DFT results

We ran r2SCAN+rVV10//rev-vdW-DF2 on the reaction Ru(cymene)(chd)* → Ru(chd)* + cymene* on Ru(10-15) precovered with 5.9 NH per nm² (1.69 nm² cell, chd: 1,3-cyclohexadiene, cymene: p-cymene) (remark: the same calculation in rev-vdW-DF2 missed its lab check on clean surfaces' barriers; the barrier may be far too high, as the path may not begin at the reactant's lowest pose; the layer rearranges into a higher form than its reference, and a lower one may exist; the search may have missed a lower arrangement of the layer; the clean surface was searched harder than the layer) and found that its ΔEa,app (covered − clean), with gas-phase reference states is 4.05 eV.

When the reaction Ir(hfac)(CO)2* → Ir(hfac)(CO)* + CO* on Ir(211) precovered with 7.7 NH per nm² (1.82 nm² cell, hfac: hexafluoroacetylacetonate) is calculated with RPBE//rev-vdW-DF2 (remark: it binds differently on the clean surface; the top lies below the separated reactants or products), the ΔEa,app (covered − clean), with gas-phase reference states is 2.02 eV.